{"formula": "In6P5As", "sg": "C222", "xc": "SevenNet-0 (machine-learned potential)", "formation energy [eV/atom]": -0.2}
{"formula": "GeSiO4", "sg": "Cmmm", "case": "+3% uniaxial strain along [010]", "xc": "optB88-vdW", "lowest optical phonon at the zone centre (negative if imaginary) [cm⁻¹]": 188.9}
{"formula": "NbRe2", "sg": "P-3m1", "xc": "revPBE", "formation energy [eV/atom]": 0.1}
{"formula": "tetragonal Ti₂CN", "sg": "P4/mmm", "case": "[100] axis strained uniaxially by -1.6%", "xc": "PET-MAD-S 1.6 (machine-learned potential)", "lowest optical phonon at the zone centre (negative if imaginary) [cm⁻¹]": 248.9}
{"formula": "orthorhombic ordered TlCl₀.₅I₀.₅", "sg": "Amm2", "xc": "vdW-DF-cx", "hole mass (harmonic mean over directions) [m_e]": 0.369}
{"formula": "tetragonal VTaP₂", "sg": "P4/mmm", "xc": "GGA-PBEsol", "remark": "not the ground state", "volume [Å³/atom]": 15}
{"formula": "LuNaSSe", "sg": "I41md", "case": "+0.5% uniaxial strain along [110]", "xc": "PBE0+D3(BJ)-ATM", "calculated smallest direct gap [eV]": 3.579}
{"formula": "rhombohedral ZnNi₄", "sg": "R3̄m", "case": "[0001] axis strained uniaxially by -1.6%", "xc": "MACE-MPA-0 (machine-learned potential)", "energy relative to the unstrained cell [meV/atom]": 2.634, "uniaxial stress, positive in tension [GPa]": -4.652}
{"formula": "MoVP2Br2", "sg": "P-6m2", "case": "on the lattice of MoVP2Cl2", "xc": "r2SCAN+rVV10", "density of states within about 0.2 eV of the Fermi level [states/eV per atom]": 0.869}
{"formula": "trigonal ordered Si₀.₅Ge₀.₅", "sg": "P3m1", "xc": "r²SCAN", "formation energy [eV/atom]": 0.0}
{"formula": "tetragonal V₂Hf₂GeSi", "sg": "P4mm", "xc": "r²SCAN", "formation energy [eV/atom]": -0.7}
{"formula": "orthorhombic Ge₂Si", "sg": "Cmcm", "xc": "GGA-PBEsol", "volume [Å³/atom]": 22}
{"formula": "Cr3SiO8", "sg": "Pmmm", "case": "+2.4% uniaxial strain along [001]", "xc": "GGA-PBE", "lattice constant a [Å]": 2.831, "lattice constant b [Å]": 6.243, "lattice constant c [Å]": 6.415, "density [g/cm³]": 4.571, "mean distance to the nearest neighbour [Å]": 1.868, "shortest distance from O to its first shell of neighbours [Å]": 1.837}
{"formula": "hexagonal Ru₃LaSi₂", "sg": "P6/mmm", "case": "initial space group P63/mcm", "xc": "GGA-PBEsol", "calculated band gap [eV]": 0.0, "observed": "Ru3LaSi2 (phase not stated): band gap = 0 eV (a metal, no gap)"}
{"formula": "Ga3AlAs4", "sg": "Pmm2", "xc": "GGA-PBE", "volume [Å³/atom]": 24}
{"formula": "tetragonal WZrK₂O₆", "sg": "P4/mmm", "case": "at 3 GPa", "xc": "revTPSS", "density of states within about 0.2 eV of the Fermi level [states/eV per atom]": 0.095}
{"formula": "orthorhombic In₂GaSb₂Bi", "sg": "Imm2", "case": "[001] axis strained uniaxially by -1.5%", "xc": "PET-OMat-S (machine-learned potential)", "energy relative to the unstrained cell [meV/atom]": 0.813, "uniaxial stress, positive in tension [GPa]": -0.468}
{"formula": "orthorhombic Zr₂LaKO₆", "sg": "Pmm2", "case": "at 8 GPa", "xc": "GGA-PBEsol", "volume [Å³/atom]": 13}
{"formula": "monoclinic MnSb₂S₄", "case": "-0.75% (001) biaxial strain", "xc": "rev-vdW-DF2", "largest spin moment on one atom [μB]": 4.183, "energy relative to the unstrained cell [meV/atom]": 0.744, "mean in-plane stress, positive in tension [GPa]": -0.656}
{"formula": "orthorhombic Sn₂Li₂O₅", "sg": "Ccc2", "case": "[010] axis strained uniaxially by +0.5%", "xc": "HSE06@PBE", "calculated smallest direct gap [eV]": 3.570}
{"formula": "Ga₂In₂Se₃Te", "case": "2D sheet, strained +0.75% along both in-plane axes", "xc": "GGA-PBEsol", "remark": "doubtful", "ionization potential [eV]": 5.3}
{"formula": "orthorhombic PbCsClI₂", "sg": "Pmmm", "xc": "revTPSS", "volume [Å³/atom]": 44}
{"formula": "tetragonal CuK₂F₄", "sg": "I4/mmm", "xc": "LDA", "remark": "not the ground state; doubtful", "density of states within about 0.4 eV of the Fermi level [states/eV per atom]": 0.360}
{"formula": "AgCuO4", "sg": "Imma", "xc": "GGA-PBE", "lattice constant a [Å]": 5.564, "lattice constant b [Å]": 6.165, "lattice constant c [Å]": 9.407, "density [g/cm³]": 4.845, "mean distance to the nearest neighbour [Å]": 1.954, "shortest distance from O to its first shell of neighbours [Å]": 1.885}